Calculated properties

rev-vdW-DF2 predicts that O3 adsorbed on bare Rh(111) (coverage 1.01 per nm², intact) (remark: at best metastable, as a reacted form is lower in r2SCAN+rVV10) has a shortest bond from adsorbate O to surface Rh of 1.97 Å.